First-principles data

Within r²SCAN, an O atom (neighbours Ga at 1.86 Å (which has 5 O), Ga at 1.91 Å (5 O), Zn at 2.03 Å (4 O); 2.8 Å from the defect) at an O vacancy holding one H (charge +1; as H on metal; the missing O was bonded to 1 In, 1 Ga and 1 Zn; nearest metals In at 1.7 Å, Zn at 2.1 Å, Ga at 2.4 Å, In at 3.2 Å and In at 3.4 Å) in amorphous indium gallium zinc oxide with an atomic ratio of In:Ga:Zn = 2:3:1 (remark: not checked against measurements; a learned potential made the glass; includes a lasting rearrangement of the glass; without the cell's charged background, about 0.2 eV higher per unit of positive charge; with the core hole its sign may differ) is found to have an initial-state O 1s core-level shift (CLS) from the mean O binding energy in the defect-free film of 0.04 eV and an initial-state O 1s core-level binding energy shift relative to the same atom in the defect-free structure of -0.62 eV.